Simulation summary

HfZrO4 in #7, yttrium-tungsten pair (Y_{Hf}–W_{Hf}), ordered alloy, lowest-energy configuration for each charge state by HSE06 (remark: the supercell may bias an open shell's anisotropy; its two charges lie on unlike sites or axes; it may have changed its form; not checked against measurements) → transition level above the valence band top at +2% biaxial strain in the (001) plane (0/-1) 3.704 eV